Simulation summary

Within r2SCAN, Cl2CuLi (space group #166) (at p = 9 GPa) is found to have a calculated energy band gap of 3.2 eV.
Within revTPSS, Al3InTi4 (space group #65) is found to have a calculated energy band gap of 0.0 eV.